Calculated properties

PBE+D3(BJ) predicts that InAuBa2Cl8 (space group P4mm, no. 99) has a V/N of 29.0 Å³/atom.
PET-OMat-S (machine-learned potential) predicts that WSiO4 (space group F-43m, no. 216) has a V/N of 23.2 Å³/atom.
PBEsol predicts that SnGeSi2O8 (space group C2, no. 5) ((001) biaxial strain, ε = +2.4%) has an a-axis lattice constant of 7.308 Å, a b of 7.293 Å, a lattice parameter c of 7.210 Å, a density of 3.245 g/cm³, a ⟨d_NN⟩ of 1.667 Å and a shortest bond length from Ge to its first coordination sphere of 1.741 Å.
PBE gives B2 TiRu (space group Pm-3m) (+1.6% biaxial strain in the (110) plane) a N(E) within ~0.2 eV of E_F of 0.277 states/eV per atom, a Fermi-surface average of v_F of 6.171 10⁵ m/s, an E_strain of 7.717 meV atom⁻¹ and an average in-plane stress (tensile positive) of 5.210 GPa.